At the r²SCAN level, CdSe [P63mc] (wurtzite structure, in tension along [10-10], other stresses relaxed) shows a Cd-Se bond length (most elongated bond of this type) under a tensile strain of 0% of 2.654 angstrom, a Cd-Se bond length (most elongated bond of this type) under a tensile strain of 1% of 2.659 angstrom, a Cd-Se bond length (most elongated bond of this type) under a tensile strain of 2.5% of 2.669 angstrom, a Cd-Se bond length (most elongated bond of this type) under a tensile strain of 5% of 2.687 angstrom, a Cd-Se bond length (most elongated bond of this type) under a tensile strain of 7.5% of 2.710 angstrom and a Cd-Se bond length (most elongated bond of this type) under a tensile strain of 10% of 2.737 angstrom.

According to r²SCAN, Br trapped at a vacancy of Ni in NiSi [Pnma] (Br next to 5 Ni and 3 Si, one Si atom moved from its own site to a site of Ni) has a partial charge on bromine from Bader analysis of -0.41 e and a Br Bader volume of 17.4 Å³.

According to rev-vdW-DF2, Ru(dmbd)(CO)3* → Ru(CH3C(CH2)C(CH2)CH2)(CO)3* + H* on Ru(10-15) at 5.9 NH per nm² precoverage (1.69 nm² cell, dmbd: 2,3-dimethylbutadiene) (remark: this method missed its lab check on clean surfaces' barriers; the barrier may be far too high, as the path may not begin at the reactant's lowest pose; the layer rearranges into a higher form than its reference, and a lower one may exist; the search may have missed a lower arrangement of the layer; further bonds break past the saddle) has a saddle-point energy with respect to the gaseous reactant of -2.67 eV.

According to HSE06 on r2SCAN geometries, an O atom (bonded to 2 Ga and 1 Zn; to 1 In, 2 Ga and 1 Zn without the defect; 3.02 Å from the defect) at interstitial H (charge -1; as a hydroxyl; nearest metals Ga at 2.3 Å, Zn at 2.5 Å, Ga at 2.5 Å, Ga at 2.8 Å and Zn at 3.0 Å) in amorphous mixed oxide of indium, gallium and zinc in the atomic proportions 1:1:2 (remark: such values missed their lab check; a learned potential made the glass; metals trap two of the electrons, and in HSE06 such forms are almost never as stable as charge +1; includes a lasting rearrangement of the glass) has a C_Q(¹⁷O) of 5.25 MHz.

According to ωB97X-D3(BJ), the transition state of the gas-phase oxidative addition Rh(MeCp) + CH3CH2I → Rh(C2H5)(MeCp)I (on the S = 1 surface) has an interatomic distance R(C-I) of the cleaving bond of 2.27 angstrom, a Mayer bond order of the breaking C–I bond of 0.82, a forming Rh–C bond length of 2.40 angstrom, a Mayer bond index for the forming Rh-C bond of 0.27, a forming Rh–I bond length of 2.62 angstrom and a Mayer bond index for the forming Rh-I bond of 0.53.

At the rev-vdW-DF2//r2SCAN+rVV10 level, the removal of one surface atom as SrF2(g) on TiO2-terminated (001) surface of tetragonal SrTiO3, bare before adsorbing 5.0 HF per nm² (simulation cell with a 1.21 nm² cross-section parallel to the surface) (remark: not checked against measurements; a rebuilt layer, which a real surface needn't reach; an upper bound) shows a minimum removal energy over the sites sampled, any ligands coming from the surface of 5.09 eV.

At the r2SCAN molecular dynamics level, the recoil ejection of HfBr from the surface of hydroxylated monoclinic HfO2(001), with 7.6 bridging OH per nm², then modified (OH replaced by Br: 3.8 per nm²) (collective outward surface-normal recoil of 11.91 eV on HfBr with its co-shared ligands, 5 Hf-O and 1 Br-Hf substrate bonds, Hf 2.60 Å below the highest atom, 1.06 nm² cell, 0 K, one trajectory, ejecta = kicked atoms and ligands that came along, less those that separated) (remark: may be off, as the trajectory didn't conserve energy well) shows a height of the departing fragment above its starting position at 17.8 fs of 0.51 angstrom, a height of the departing fragment above its starting position at 37.3 fs of 1.00 angstrom, a height of the departing fragment above its starting position at 61.3 fs of 1.51 angstrom, a height of the departing fragment above its starting position at 91.3 fs of 2.00 angstrom, a height of the departing fragment above its starting position at 130.3 fs of 2.50 angstrom and a height of the departing fragment above its starting position at 187.3 fs of 3.01 angstrom.

According to HSE06 on r2SCAN geometries, an In atom (bonded to 4 O at 2.04 to 2.08 Å) in In-Zn-O in the amorphous phase (In:Zn at. ratio 1:3) (quenched sample no. 7, free of defects) (remark: such values missed their lab check, which had only other elements; a learned potential made the glass) has a C_Q(¹¹⁵In) of -195 MHz.

At the RPBE//r2SCAN+rVV10 level, the reaction B2H6(g) → BH3* + BH3* (dissociative adsorption; the two halves go to neighbouring atoms of two dimers in one row) at whichever two nearby dimer atoms give the lowest path (bare Ge and bare Ge) on clean germanium (001) surface with a 2×1 reconstruction (cell cross-section 2.56 nm² parallel to the surface) (remark: not checked against measurements) shows a reactant adsorption energy (negative if bound) of 0.15 eV, a product energy referenced to the separated reactants of 0.64 eV and an E_rxn at the most stable site found (product vs. separated reactants) of 0.25 eV.

According to transition-state theory on RPBE with PBEsol's prefactor, a single Co adatom on one layer of pseudomorphic Rh on Cu(111) (remark: not checked against measurements; the added element's arrangement is assumed) has a surface-diffusion hop rate per path, lowest-barrier direction, 25 °C of 1.8e+09 s⁻¹, a surface-diffusion hop rate per path, lowest-barrier direction, 100 °C of 8.4e+09 s⁻¹, a surface-diffusion hop rate per path, lowest-barrier direction, 250 °C of 4.8e+10 s⁻¹ and a surface-diffusion hop rate per path, lowest-barrier direction, 400 °C of 1.3e+11 s⁻¹.

According to DD-RSH-CAM, a bismuth substitutional on aluminum in rhombohedral AlF3 has a PL band width W(300 K) for electron capture by the +1 state of 1.05 eV.

At the RPBE//rev-vdW-DF2 level, the reaction Al(CH3CH(CH2)CH3)3* → Al(CH3CH(CH2)CH3)2* + CH3CH(CH2)CH3* on Al-terminated RuAl(100) precovered with 2.5 (Cp) per nm² (1.61 nm² cell) (remark: the reactant is unbound in this method, so this means little) shows a forward activation barrier from the adsorbed reactant of 1.80 eV.

At the r2SCAN+rVV10 level, the reaction CH3* + H* → CH4(g) (recombinative desorption) at facing atoms of two dimer rows (Si-CH3 and Ge-H) on otherwise clean, 2×1-reconstructed silicon(001) (calculated in a cell of 2.36 square nanometers) (remark: a bare dimer is flat rather than buckled in some state) shows a saddle-point distance R(C···H) of the bond formed in the reaction of 1.39 angstrom, a TS bond length of the scissile Si-C bond of 2.36 angstrom, a TS bond length of the scissile Ge-H bond of 1.89 angstrom and a transition-state ν_imag (lower bound) of 1109 1/cm.

According to PBEsol (partly with r2SCAN force constants) + T-matrix and Boltzmann transport, Ag on In's site in ZnInGaO4 [R3m] (ordered model, neutral, 2 unpaired electrons, 1e20 defects/cm³, averaged over directions) (remark: the same calculation in r2SCAN missed its lab check; leaves out scattering by the defect's spin or reorientation; the change in the bonds probably reaches beyond the atoms calculated; the real, disordered material conducts heat much less well) has a lattice thermal conductivity at 300 K with a boundary scattering length of 20 nm of 5.27 W/m·K, a lattice thermal conductivity at 300 K with a boundary scattering length of 100 nm of 9.29 W/m·K and a lattice thermal conductivity at 300 K with a boundary scattering length of 1000 nm of 15.5 W/m·K.

At the HSE level, C on O's site in rutile SnO2 [P42/mnm] (net spin 1 μB at charge +5 and 0 μB at charge +4, in a metastable form at charge +5) (remark: it has rearranged away from the named sites; one charge is never the lowest (negative U); the same atoms are lower as another defect; a lower electronic state was found; an unsure charge correction; such values missed their lab check) shows a PL band width W(0 K) for electron capture by the +5 state of 0.38 eV.

According to ωB97M-V/SMD//B3LYP-D4, aqueous-phase scission by HF of the In–O linkage in the [In(OH)3–OSi(OH)3]⁻ cluster representing a silicate of indium (3 additional explicit water molecules, 1 M etchant, pathway in which the metal first binds the incoming group) (remark: this method missed its lab check; includes the metal's uptake of water; the metal may hold too few waters; forms with a further bridge, which can be much lower, were left out) has a G_rel of the 1st TS (forming In–F bond, 25 °C, zero at separated reactants) of -16.2 kJ/mol, a G_rel of the 2nd TS (2 H transfers, T = 25 °C, zero at isolated reactants) of -7.7 kJ/mol and a Gibbs free energy of TS3 (In-O bond cleavage) relative to the separated reactants at 25 °C of -13.2 kJ/mol.

According to r2SCAN+rVV10 on r2SCAN geometries, one impact of a neutral 25 eV Ar atom on single layer of WS2 (θ = 0°, impact point 0.1 Å from the topmost atom, S, trajectory 0.10 Å from top-level S and 1.73 Å from W lying 1.6 Å beneath the top, T = 0 K, at the instant of maximum force on the projectile) (remark: not checked against measurements; one trajectory, not a mean) has a PE vs. resting slab + distant projectile of 12.52 eV.

According to HISS, O interstitial in 1:4:1 (In:Ga:Zn) amorphous In-Ga-Zn oxide (where, in charge state 0, a peroxide bond joins an O lying 1.94 Å from Ga and 2.22 Å from In to an O lying 1.93 and 2.27 Å from two Ga atoms) (remark: a learned potential made the glass; not checked against measurements, and a related check on crystals missed; a single hole may be bound too weakly; one site in one model; a lower form of another sort isn't counted) has an effective correlation energy U_eff of -0.25 eV.

At the HSE06 on r2SCAN geometries level, an O atom (bonded to 3 Ga and 1 Zn; 3.99 Å from the defect) at an O vacancy holding one H (charge +1; as H on metal; the missing O was bonded to 3 Ga; nearest metals Ga at 1.7 Å, Ga at 2.7 Å, Ga at 2.8 Å, Ga at 3.1 Å and Ga at 3.4 Å) in Ga-Zn-O in the amorphous phase (Ga:Zn at. ratio 5:1) (remark: such values missed their lab check; a learned potential made the glass) shows a C_Q(¹⁷O) of -2.74 MHz.

At the PBEsol + non-self-consistent spin-orbit coupling on rescaled r2SCAN geometries level, a freestanding (110) thin film (t = 0.61 nm) of Mo3Al [Pm-3n] (atomic layers: 7, termination: Mo on Al (both surfaces), as-cut outer layer spacing: 0.87 Å) (remark: functionals differ widely on its moments) shows a DOS at EF of 1.31 states/(eV atom).

At the r²SCAN level, an O atom (bonded to 3 In; 3.35 Å from the defect) at interstitial H (charge +1; as a hydroxyl; nearest metals Zn at 2.4 Å, Zn at 2.5 Å, Zn at 2.5 Å, In at 2.6 Å and In at 2.7 Å) in amorphous mixed oxide of indium, gallium and zinc in the atomic proportions 5:1:3 (remark: not checked against measurements; a learned potential made the glass; the structure isn't a minimum in HSE06; includes a lasting rearrangement of the glass; without the cell's charged background, about 0.2 eV higher per unit of positive charge; with the core hole its sign may differ) shows an initial-state chemical shift of the O 1s binding energy from its mean in the defect-free film of -0.20 eV and an O 1s binding energy shift without final-state effects, relative to the same atom in the absence of the defect of 0.03 eV.

According to harmonic transition-state theory on r2SCAN+rVV10//rev-vdW-DF2, Al(CH3)2Cl(ad) → Al(CH3)2(ad) + Cl(ad) on Al/Ir-terminated IrAl(110) precovered with 15.6 × 10¹⁴ Ir atoms/cm² (1.02 nm² of surface per periodic cell) (remark: the same calculation in rev-vdW-DF2 missed its lab check on clean surfaces' barriers; a bond is so stretched that an adsorbate may be little more than its pieces; an adsorbed state may be short-lived; it may split as it lands; the barrier may be far too high, as the path may not begin at the reactant's lowest pose; may be too fast, as any rise to the separated fragments isn't counted) has a log₁₀ of the forward rate constant kf (s⁻¹) at 200 °C of 6.2, a log₁₀ of the forward rate constant kf (s⁻¹) at 300 °C of 7.4 and a log₁₀ of the forward rate constant kf (s⁻¹) at 400 °C of 8.2.

At the ωB97M-V//ωB97X-D3(BJ) level, the gas-phase dissociative ionization e⁻ + MnCp(CO)2(NH3) → MnCp(CO)(NH3)⁺ + CO + 2 e⁻ (remark: not checked against measurements; a ground state's spin is unsure) shows a thermochemical threshold at 0 K of 6.65 eV.

According to HSE06 on r2SCAN geometries, AlN (P63mc) with O on 2.78% of the N sites (1.3×10²¹ cm⁻³) (periodic array of neutral dopants, at the undoped r2SCAN lattice, no spin-orbit coupling) (remark: not checked against measurements) has a free electrons per dopant of 1 and a calculated Eg (undoped host) of 5.582 eV.